DFT results

When orthorhombic SrCuO₂ (ε_[010] = +2%, uniaxial) is calculated with r2SCAN+rVV10, the mean atomic volume is 13 Å³/atom. We ran evGW0@r2SCAN on C2N2S in Pbca (+1% biaxial strain in the (100) plane) and found that its computed direct band gap is 7.419 eV.